Computed values

RuTi5 (P63/mmc); r2SCAN-L (remark: doubtful: it includes the strain energy of another functional's geometry); formation energy -0.16 eV/atom
Ni5Pd2CoFe (Cm); DFT-r2SCAN; average DOS within approximately ±0.4 eV of the Fermi level 0.856 states/eV per atom; spin polarization around the Fermi energy -69.36 %; G_Hill 80.12 GPa; E_Hill 212.1 GPa; highest spin magnetic moment among all atomic sites 3.235 μ_B; Co2Pd2Ni5–Fe2Pd2Ni5 mixing energy (C2/m endmembers as reference) -3.751 meV atom⁻¹
GaIn7Se7S (Pm), neutral In vacancy defect (Vac_In) (site 5 of 7), 32-site supercell, all Δμ = 0 relative to the elemental phases; PET-MAD-S 1.6+D3(BJ) (machine-learned potential); formation energy E_f 2.60 eV
AlMgB4 (P6/mmm), Sn atom occupying a Mg lattice site (Sn_Mg), 1-in-4 replacement; DFT-r2SCAN; average DOS within approximately ±0.4 eV of the Fermi level 0.101 states/eV per atom
ordered HfSe0.5Te1.5 (P-3m1), neutral native Hf interstitial (Hf_i), 36 atoms per supercell; HSE06+D3(BJ); theoretical energy of the lowest unoccupied state relative to the highest occupied state 0.000 eV
Au5Ba2Sb2As (P-4m2); DFT-HSE06; theoretical VBM–CBM gap 0.00 eV
Ta2CSb2 (R-3m), sheet, 3 ML; rVV10; average DOS within approximately ±0.2 eV of the Fermi level 0.436 states/eV per atom
Pt2YBaP2 (P-3m1), neutral native P interstitial (P_i), 24 atoms per supercell; HISS+SOC; average DOS within approximately ±0.4 eV of the Fermi level 0.229 states/eV per atom